Formula, Symmetry, System, Theory, Remark, Result
monoclinic Pt5Pd7, Cm, -, hybrid DFT (HSE06), -, D(E) averaged from about 0.4 eV below to about 0.4 eV above EF 1.176 states/eV per atom
orthorhombic K2CuVS4(100), Fddd, 4.0 Å slab, DFT (r2SCAN), -, magnetic moment per atom 0.2 μB/atom
tetragonal Ir4Ni5, I4/mmm, "neutral Ni vacancy defect (next to 8 Ir and 4 Ni), 27-atom simulation cell, Ni-rich chemical potentials", hybrid DFT (HSE06), doubtful: it includes the strain energy of another functional's geometry, E_f 1.3 eV
monoclinic AcHO2, P21, -, SevenNet-l3i5 (machine-learned potential), doubtful, lowest optical-branch frequency at the BZ center (negative for an imaginary mode) 86.77 cm-1
orthorhombic Ti5WRu6(001), Immm, 12.9 Å slab, hybrid DFT (HSE06), -, D(E) averaged from about 0.2 eV below to about 0.2 eV above EF 0.503 states/eV per atom
La2PbTiO6, R3, "P substituting for O (site 1 of 2), 1 in 24", DFT (r2SCAN), -, net spin magnetization integrated over the cell 0.999 Bohr magnetons; largest local spin magnetic moment μ_spin 0.228 Bohr magnetons
monoclinic Zn2Ge2TeSe, Pm, -, MACE-MPA-0 (machine-learned potential), doubtful: it relaxed to a cell whose proportions differ from the given one's by over 8%, mean atomic volume 24 Å^3/atom
ZnSiO3, Pnc2, "(010) surface, 7.2 Å film", optB88-vdW, -, electron affinity (EA) 3.7 eV
monoclinic In6NSb3As2, Cm, -, DFT (r2SCAN), -, mean atomic volume 29 Å^3/atom
tetragonal TaTiRu4Rh2Al4, I4mm, -, AM05, doubtful: it includes the strain energy of another functional's geometry, mixing enthalpy with respect to P4mm TiRu2RhAl2 and P4mm TaRu2RhAl2 -12.63 meV/atom
Ga7Al3, P-1, "neutral O interstitial, 30-atom cell, Ga-rich", hybrid DFT (HSE06), doubtful: it includes the strain energy of another functional's geometry, E_f -2.7 eV
L12 TiRh3(111), -, 8.8 Å slab, optB88-vdW, -, D(E) averaged from about 0.2 eV below to about 0.2 eV above EF 1.026 states/eV per atom
orthorhombic K2FeC4O4, Fddd, "Ru-on-Fe substitution, substitution level 1/4", BLYP, -, theoretical max. energy gap near EF 3.011 eV; theoretical energy of the lowest unoccupied state relative to the highest occupied state 3.011 eV
pseudowollastonite-type SrSiO3, -, "Ag-on-Sr substitution (site 2 of 2), substitution level 1/6", vdW-DF-C09, doubtful: it includes the strain energy of another functional's geometry, substitution energy 8.7 eV
Cd7ZnS5Se3, P3m1, "neutral Cd vacancy (site 3 of 7), 48-atom cell", DFT (r2SCAN), "doubtful: the moment doesn't fit the electron count, so bands are partly filled on this k-mesh", net spin magnetization integrated over the cell 0.920 Bohr magnetons; largest local spin magnetic moment μ_spin 0.165 Bohr magnetons
rhombohedral La2Ru3Ni, R-3m, "Hf-on-La substitution, substitution level 1/8", r2SCAN+SOC, -, D(E) averaged from about 0.4 eV below to about 0.4 eV above EF 0.867 states/eV per atom
monoclinic LaZnGa3(001), P21/m, 11.4 Å slab, HISS, -, WF 4.6 eV
monoclinic In4GaAs3Sb2, Cm, "neutral In vacancy defect (site 2 of 4), 30-atom supercell, elemental reference states", DFT (PBEsol), doubtful, E_f 2.5 eV
Hf8Si, I4/mmm, "(100) surface, 18.6 Å film", DFT (r2SCAN), -, WF 3.6 eV
orthorhombic LaCrS3, Pnma, -, r2SCAN+rVV10, -, largest local spin magnetic moment μ_spin 2.880 Bohr magnetons
orthorhombic HfPdGe, Pnma, -, DFT (r2SCAN), -, crystallographic density Dx 11.81 g/cm³; average nearest-neighbor distance ⟨dNN⟩ 2.601 Å; unit cell dimension a 6.649 Å; unit-cell parameter b 3.933 Å; length of lattice vector c 7.693 Å; mean interatomic distance between hafnium and its 15 nearest neighbouring atoms 3.085 Å
orthorhombic CdZnS2(100), Pmn21, 3.9 Å slab, vdW-DF-C09, -, theoretical E_gap 2.9 eV
tetragonal Nb3Au2, I4/mmm, "Sn-on-Au substitution, substitution level 1/10", DFT (r2SCAN), -, D(E) averaged from about 0.4 eV below to about 0.4 eV above EF 0.571 states/eV per atom
orthorhombic Ba2SiTe4, Ama2, -, PET-OMat-S (machine-learned potential), -, arithmetic mean of the Voigt and Reuss shear moduli 8.78 GPa; polycrystalline Young's modulus (Hill) 22.87 GPa; highest phonon frequency at q = 0 for the cell used in the calculation 338.3 cm-1; Hill-averaged Poisson ratio 0.303; polycrystalline P-wave velocity 2.546 km/s; shear sound speed (polycrystalline) 1.354 km/s